BEEF-vdW on rescaled rev-vdW-DF2 geometries predicts that Sb in place of one Si atom in the top plane of the Si-terminated MnP-type RhSi(011) surface (axes b < a < c) (remark: the same calculation in rev-vdW-DF2 missed its lab check on pure metals) has a Sb-on-Si defect formation energy E_f (chemical potentials: gas-phase SbH3 − 3/2 H2 for Sb, elemental solid for Si) of -1.58 eV and a segregation energy E_seg with respect to the same type of site at a depth of 4.2 Å (negative if this site is favoured) of -1.64 eV.
transition-state theory on rev-vdW-DF2//r2SCAN+rVV10 gives the reaction [C6H6N]* + Ru(tmm)(CO)3 → [C6H6N]Ru(tmm)(CO)2* + CO (Ru(tmm)(CO)3 = tricarbonyl(trimethylenemethane)ruthenium) at a full inhibitor layer of aniline (bound by aniline → C6H6N* + ½ H2; 4.5 per nm²) on bare TiN(100) (1.78 nm² cell, gas at 10 Pa) (remark: not checked against measurements; from a constrained structure, not a true saddle; its electronic state is in doubt; with estimated vibrations) a decadic logarithm of the rate coefficient in s⁻¹ for reaction out of the adsorbed state at 250 °C of -44.9.
r2SCAN predicts that a free-standing 1.17 nm thick (001) film of MoSi2 (space group I4/mmm) (9 atomic layers, both faces Si-terminated and cut 1.29 Å above the next Mo layer, with 9.7 H atoms/nm² adsorbed in an ordered layer on the top face, 300 K, current along [010], by projection on atomic spheres) has a proportion of the total ballistic conductance G_bal in atomic plane 6 from the top (a plane of silicon) of 1.0 %, a proportion of the total ballistic conductance G_bal in atomic plane 7 from the top (a plane of silicon) of 0.7 %, a proportion of the total ballistic conductance G_bal in atomic plane 8 from the top (a plane of molybdenum) of 24.2 % and a proportion of the total ballistic conductance G_bal in atomic plane 9 from the top (a plane of silicon) of 7.9 %.
ωB97M-V/SMD//B3LYP-D4 predicts that the aqueous cleavage of the Si-Si bond of Si(OH)2F-SiH3 (a cluster model of silicon) by HF2⁻ (3 further explicit waters, etchant at 1 mol/L, associative path) (remark: this method missed its lab check) has a contribution of the gas-phase electronic energy to Δ‡G at T = 25 °C of -66.6 kJ mol⁻¹, a continuum solvation contribution to the Gibbs energy of activation at 25 °C of 70.1 kJ mol⁻¹, a zero-point component ΔE_ZPE of the Gibbs activation energy at 25 °C of 7.1 kJ mol⁻¹, a thermal enthalpy contribution to the Gibbs free energy of activation at 25 °C of -0.6 kJ mol⁻¹ and an entropic contribution (−TΔS‡) to the Gibbs free energy of activation at 25 °C of 52.4 kJ mol⁻¹.
scalar-relativistic Hartree-Fock gives the isolated neutral Y–I diatomic system (lowest electronic state found, relative to the separate atoms) (remark: not checked against measurements) an interaction energy at a separation of 1.4 Å of 65.01 eV, an interaction energy at a separation of 1.5 Å of 46.45 eV, an interaction energy at a separation of 1.6 Å of 32.93 eV, an interaction energy at a separation of 1.8 Å of 15.09 eV, an interaction energy at a separation of 2 Å of 5.717 eV and an interaction energy at a separation of 2.2 Å of 0.817 eV.
r2SCAN gives interstitial Si in zinc-blende BP (space group F-43m) (neutral) a minimum principal value of the onsite force-constant tensor Φii of the silicon atom of 8.2 eV/Å², a Si self-force constant in the principal direction of intermediate stiffness of 15.2 eV/Å² and an on-site spring constant k_max of silicon in the direction of greatest stiffness of 31.9 eV/Å².
r2SCAN-D4//ωB97X-D3(BJ) gives electron-impact ion-pair formation from gas-phase VO(NH2)3 yielding VO(NH2)2⁺ and NH2⁻ (remark: not checked against measurements) a thermodynamic energy threshold E_thr at 0 K of 10.32 eV.
transition-state theory on rev-vdW-DF2//r2SCAN+rVV10 predicts that the reaction O-H* + Hf(MeCp)2Me(OMe) → O-Hf(MeCp)2(OMe)* + CH4 (Hf(MeCp)2Me(OMe) = methoxo(methyl)bis(methylcyclopentadienyl)hafnium) on amorphous Ta2O5 with 4.7 OH per nm² (1.27 nm² cell, gas at 10 Pa) (remark: this method missed its lab check on sticking probabilities; one patch of a glass that a learned potential made; the adsorbed molecule has a nearly broken bond; the slab has a lower form) has a log10 of the site-normalised net rate (s⁻¹) at 150 °C, parallel reactions not considered of 4.1, a log10 of the site-normalised net rate (s⁻¹) at 250 °C, parallel reactions not considered of 4.0, a log10 of the site-normalised net rate (s⁻¹) at 350 °C, parallel reactions not considered of 3.3 and a log10 of the site-normalised net rate (s⁻¹) at 450 °C, parallel reactions not considered of 2.2.
r2SCAN gives a single interstitial Ru atom in a-HfO2 (charge -1, mean over cells' lowest sites) (remark: this method missed its lab check; a learned potential made the glass) a dNN of Ru of 2.10 Å.
LAK gives LuNiSi2 (space group Cmcm) (r2SCAN structure, axes a < c < b) a G/A (ballistic) across (111) of 0.561 ×10¹⁵ S/m².
r2SCAN predicts that an interstitial H2 molecule in 1:3:6 amorphous In-Ga-Zn oxide (ratio In:Ga:Zn) (mean over sites beside voids) (remark: a learned potential made the glass; not checked against measurements) has a barrier height of the easiest single hop taking H2 to one H on metal and an OH group, charge state 0 of 0.50 eV and a lowest Em (single H2 hop, q = 0) of 0.96 eV.
LAK on r2SCAN geometries predicts that an O atom (bonded to 4 In; 2.53 Å from the defect) at interstitial H (charge -1; as a hydroxyl; nearest metals In at 2.6 Å, In at 2.7 Å, In at 2.7 Å, In at 3.2 Å and In at 3.2 Å) in amorphous In2O3 (remark: such values missed their lab check; a learned potential made the glass; it may ionize in a larger cell; metals trap two of the electrons, and in HSE06 such forms are almost never as stable as charge +1; includes a lasting rearrangement of the glass) has a ¹⁷O QCC (C_Q) of 2.77 MHz.
ωB97M-V without VV10//ωB97X-D3(BJ) predicts that gaseous VH (name: vanadium monohydride) has a dipole moment μ of 2.79 D.
optB88-vdW//rev-vdW-DF2 gives the bond scission of adsorbed O3 that gives O2* and O* on rhodium (111) (remark: the same calculation in rev-vdW-DF2 missed its lab check; it probably has a faster way to split; no saddle, as the path falls straight to the products; a reactant or product has no intact minimum) an apparent barrier along the proposed path, referenced to the gas-phase reactant of -2.83 eV.
HSE06-D3(BJ)//r2SCAN+rVV10 with a CCSD(T) cluster correction gives the etch step (*O)SiF3 + MeOH(g) → *OH + SiF3(OCH3)(g) (MeOH breaking the last Si-O back bond; once the site has reacted with 2 HF) on amorphous SiO2 surface bearing 4.1 OH per square nanometer (at the Si that starts bonded to F at 1.56, F at 1.57, F at 1.57 and O at 1.60 Å, whose 1.60 Å bond breaks, 1.45 nm² cell) (remark: not checked against measurements; a better way to the gas may need less; one patch of a glass that a learned potential made; one site of one small amorphous model; the surface is metastable, as it has a lower form) a desorption energy of the gas-phase product of 0.66 eV.
rev-vdW-DF2 gives the elementary step CH2CHCO* + O* → CHCHCO* + OH* on Ru(0001) (remark: not checked against measurements) a surface reaction energy ΔE, each adsorbate in its own cell of 0.37 eV.
HSE06 ΔSCF on r2SCAN geometries predicts that N on As's site next to interstitial H in zinc-blende GaAs (space group F-43m) (charge +1, atom: Ga with 1 N at 2.07 Å and 3 As at 2.44 to 2.51 Å, 2.1 Å from the defect) (remark: such values missed their lab check, which had only other elements; one k-point can split like atoms by about 0.3 eV) has an EB(Ga 2p) − EB(Ga 2p, perfect crystal) of 0.54 eV.
PBEsol predicts that polar orthorhombic (Pca21) ZrO2 with Y on 6.25% of the cation sites and compensating vacancies on 1.56% of the O sites ((111) film at +2% biaxial strain, one quasi-random Zr30Y2O63 cell, uniform polarization reversal through the tetragonal structure) (remark: the same calculation in r2SCAN+rVV10 missed its lab check; the tetragonal structure is distorted; real films switch at far lower fields) has an Ec,int from the path's maximum slope, forward direction of 7.3 MV/cm and an Ec (intrinsic, max. path slope, backward) of 4.1 MV/cm.
DLPNO-CCSD(T)/CBS//B3LYP-D4 plus ωB97M-V/SMD solvation predicts that the aq. reaction producing CH3Cl + SiF(OH)3 from HF + Si(OH)3(CH2Cl) (undissociated molecules at 1 mol/L in pure water, no explicit solvent) (remark: checked against only a few measurements; the continuum hydrates HF too weakly) has a ΔG at 25 °C of -147.8 kJ mol⁻¹.
B2GP-PLYP-D3(BJ)//ωB97X-D3(BJ) predicts that the gas-phase dissociative ionization e⁻ + InEtCl → InEt + Cl⁺ + 2 e⁻ (remark: not checked against measurements) has a thermodynamic energy threshold E_thr at 0 K of 15.73 eV.
ωB97M-V//ωB97X-D3(BJ) predicts that Cl atom loss from gas-phase PtCl(CO)⁻ to give Pt(CO)⁻ (remark: not checked against measurements; unsure, as CCSD(T) disagrees) has an energy change on dissociation at 0 K of 5.66 eV.
r2SCAN-D4//ωB97X-D3(BJ) gives the gas-phase dissociative electron attachment e⁻ + Ga(iPr)3 → Ga(iPr)2 + iPr⁻ (remark: not checked against measurements) a thermodynamic energy threshold E_thr at 0 K of 2.88 eV.
r2SCAN-D4//ωB97X-D3(BJ) gives the gas-phase dissociative electron attachment e⁻ + SiF3(OPh) → SiF3⁻ + OPh (remark: not checked against measurements) a thermodynamic energy threshold E_thr at 0 K of 2.11 eV.
one-shot HSE06 on r2SCAN+rVV10 orbitals and geometries gives an unsupported (001) nanosheet comprising 2 cationic layers of orthorhombic Pca21-HfO2 (polar axis c, 1×2 cell, with 1 × (O²⁻ added on the positive face and O²⁻ taken off on the negative face) per 52 Å² cell, faces named by its polarization as cut) (remark: not checked against measurements; the film left that phase as it relaxed, and what it became depends on the search; rough, as the bare film leaves this phase) a reaction energy ΔEr for placing charges on the bare slab's two surfaces (per pair, exothermic if negative) of 0.094 eV.
r2SCAN predicts that a single C atom inserted into amorphous WSi2 (in one cell, at the highest saddle of the easiest endless path, with nearby atoms Si 1.84, W 1.97, W 2.18, W 2.45 Å away, without zero-point energy) (remark: not checked against measurements; a cell of the glass isn't fully settled; for H in metallic glasses such barriers are mostly above the measured ones; a learned potential made the glass) has an activation energy of permeation (per atom, from diamond) of 2.54 eV and a diffusion barrier of 2.52 eV.
ωB97M-V//PBE0-D3(BJ) gives the gas-phase reaction Ti(NMe2)4 + H2O → Ti(NMe2)3(OH) + HNMe2 (remark: not checked against measurements) a heat of reaction at 298 K (ΔH, negative if exothermic) of -52.5 kJ mol⁻¹, a reaction Gibbs energy, ΔrG, at T = 298 K and p = 1 bar of -64 kJ mol⁻¹, a reaction Gibbs energy, ΔrG, at T = 500 K and p = 1 bar of -73 kJ mol⁻¹ and a reaction Gibbs energy, ΔrG, at T = 700 K and p = 1 bar of -82 kJ mol⁻¹.
TASK gives an N vacancy close to the interface between SiO2 and the underlying Si3N4 (6.2 Å into the amorphous Si3N4 from interface 2, at a site bonded to 3 Si) (remark: one site in one model; a metastable level in HSE06; the glass itself may hold the carrier; a nearby site is lower; a lower state of another sort isn't counted; the same calculation in HSE06 missed its lab check) a thermodynamic charge-state transition energy (+2/+1) measured from the valence band top of amorphous Si3N4 of 0.21 eV.
r2SCAN+rVV10 predicts that wurtzite ZnO with Be on 25% of the cation sites ((0001) film at +3% biaxial strain, one quasi-random Zn36Be12O48 cell) (remark: not checked against measurements) has a longitudinal wave velocity along the c axis at constant electric displacement of 6.65 km/s.
RPBE on r2SCAN geometries gives a Mn dopant on an Al site (MnAl) in NiAl (space group Pm-3m) (rich limits set by the pure elements or spontaneous vacancies, ignoring other compounds) (remark: not checked against measurements) a solution energy of Mn under Ni-rich conditions, relative to bulk Mn of -0.30 eV and a solution energy of Mn under Al-rich conditions, relative to bulk Mn of 0.74 eV.
DD-PBE0 on HSE06 geometries predicts that a Fe dopant on a Sn site (FeSn) in cassiterite (SnO2) (charge 0, spin 2, about D2h symmetry, nucleus: O with 3 Sn at 2.05 to 2.07 Å, 3.79 Å from the atom with the most spin, mean of 4 alike) has a Fermi contact hyperfine coupling a_iso of ¹⁷O of -0.80 MHz, a ¹⁷O anisotropic HFCC A_aniso (A∥ = A_iso + 2A_aniso) of -0.30 MHz, an e²qQ/h for ¹⁷O of 6.54 MHz and a local spin population from Voronoi analysis of 0.005 electrons.
r2SCAN + a Boltzmann size-effect model gives FeB-type HfSi ((011) top surface, current along [01-1], single crystal with fully diffuse surfaces) (remark: not checked against measurements; its bulk resistivity comes from a calculation that missed its lab check) a square-wire resistivity at 295 K and 5 nm linewidth of 82.3 μΩ-cm, a square-wire resistivity at 295 K and 10 nm linewidth of 50.0 μΩ-cm and a square-wire resistivity at 295 K and 20 nm linewidth of 33.5 μΩ-cm.
HSE06 on r2SCAN geometries gives an O atom (bonded to 3 In; 3.08 Å from the defect) at interstitial H (charge +1; as a hydroxyl; nearest metals In at 2.6 Å, Ga at 2.6 Å, In at 2.8 Å, In at 3.1 Å and In at 3.1 Å) in amorphous In-Ga-Zn-O (In:Ga:Zn = 3:2:1) (remark: such values missed their lab check; a learned potential made the glass; includes a lasting rearrangement of the glass) a ¹⁷O QCC (C_Q) of 2.34 MHz.